compound  space group  functional  result
La-Ag-Al compound La₃Ag₉Al₂  Immm  r2SCAN meta-GGA  closest Ag–Al contact distance 2.67 angstrom; shortest Ag–Ag distance 2.72 angstrom; closest La–Ag contact distance 3.22 angstrom
Cu₂O₃ (copper oxide)  Ia3̄  r2SCAN meta-GGA  closest Cu–O contact distance 1.86 angstrom
KUSe₂Cl  P2₁/m  r²SCAN+rVV10  closest U–Cl contact distance 2.62 angstrom; closest U–Se contact distance 2.78 angstrom; closest K–Cl contact distance 3.09 angstrom
Ba6Ag16N  Im-3m  r2SCAN meta-GGA  closest Ba–N contact distance 2.77 angstrom; shortest Ag–Ag distance 2.85 angstrom
Y3RuRh  P21/c  r2SCAN meta-GGA  closest Y–Rh contact distance 2.73 angstrom; closest Y–Ru contact distance 2.76 angstrom
C₁₈H₂₂N₄O₆  P1̄  r²SCAN+rVV10  closest H–N contact distance 1.02 angstrom; closest H–O contact distance 1.03 angstrom; closest C–H contact distance 1.08 angstrom; closest C–O contact distance 1.22 angstrom; closest C–N contact distance 1.33 angstrom; shortest C–C distance 1.39 angstrom
Sc6PtAu5  Immm  r2SCAN meta-GGA  closest Sc–Pt contact distance 2.86 angstrom; closest Sc–Au contact distance 2.89 angstrom
KSO₂Cl  P2₁  r2SCAN meta-GGA  closest S–O contact distance 1.46 angstrom; closest S–Cl contact distance 2.52 angstrom; closest K–O contact distance 2.77 angstrom
Ag₃PtCl₂F₆  C2/m  r2SCAN meta-GGA  closest Pt–F contact distance 1.94 angstrom; closest Ag–Cl contact distance 2.47 angstrom; closest Ag–F contact distance 2.47 angstrom
AsN₂Se₂  C2/m  r²SCAN+rVV10  shortest N–N distance 1.09 angstrom; closest As–Se contact distance 2.60 angstrom
Sc-Zr-Zn compound Sc₂ZrZn  P4/mmm  r2SCAN meta-GGA  closest Sc–Zn contact distance 2.90 angstrom; closest Sc–Zr contact distance 3.22 angstrom
Ca2Sc3Bi4  P21/c  r²SCAN+rVV10  closest Sc–Bi contact distance 2.95 angstrom; closest Ca–Bi contact distance 3.08 angstrom
Ni₃Ge₂ (nickel germanide)  Pmma  r2SCAN meta-GGA  closest Ni–Ge contact distance 2.32 angstrom; shortest Ni–Ni distance 2.47 angstrom
Zr-Co-Ru compound Zr₈Co₂Ru  C2/m  r2SCAN meta-GGA  closest Zr–Co contact distance 2.39 angstrom; closest Zr–Ru contact distance 2.74 angstrom
Y-Rh-Ir-Al compound Y₂RhIrAl₄  Amm2  r2SCAN meta-GGA  closest Ir–Al contact distance 2.54 angstrom; closest Rh–Al contact distance 2.54 angstrom; closest Y–Rh contact distance 2.82 angstrom; closest Y–Ir contact distance 2.86 angstrom
Ba5Bi2OS  P4/mmm  r²SCAN+rVV10  closest Ba–O contact distance 2.58 angstrom; closest Ba–S contact distance 3.03 angstrom; closest Ba–Bi contact distance 3.59 angstrom
Pr₂Ni₃Ge₅ (praseodymium nickel germanide)  Ibam  r2SCAN meta-GGA  closest Ni–Ge contact distance 2.37 angstrom; closest Pr–Ge contact distance 2.97 angstrom
Na2CaBiF8  Pmmm  r2SCAN meta-GGA  closest Bi–F contact distance 2.19 angstrom; closest Na–F contact distance 2.26 angstrom; closest Ca–F contact distance 2.33 angstrom
Ca₂ScRh₅B₂ (calcium scandium rhodium boride)  P4/mbm  r2SCAN meta-GGA  closest Rh–B contact distance 2.19 angstrom; closest Sc–Rh contact distance 2.78 angstrom; closest Ca–B contact distance 2.80 angstrom
Ba₁₂Ga₇O (barium gallium oxide)  R3̄  r2SCAN meta-GGA  shortest Ga–Ga distance 2.45 angstrom; closest Ba–O contact distance 2.79 angstrom; closest Ba–Ga contact distance 3.37 angstrom
Cs2Mg(SeO4)2·6H2O  P21/c  r2SCAN meta-GGA  closest H–O contact distance 0.98 angstrom; closest Se–O contact distance 1.64 angstrom; closest Mg–O contact distance 2.05 angstrom; closest Cs–O contact distance 3.06 angstrom
Sr-Rh-Bi compound SrRhBi  P2₁/c  r²SCAN+rVV10  closest Rh–Bi contact distance 2.61 angstrom; closest Sr–Rh contact distance 3.04 angstrom
Mg-Au-In compound Mg₅AuIn₄  P4/mmm  r2SCAN meta-GGA  closest Mg–Au contact distance 2.81 angstrom; closest Mg–In contact distance 3.15 angstrom
Hf-Pd-Pt-Ga compound HfPdPtGa  F4̄3m  r2SCAN meta-GGA  closest Hf–Pd contact distance 2.77 angstrom; closest Hf–Pt contact distance 2.77 angstrom; closest Pd–Ga contact distance 2.77 angstrom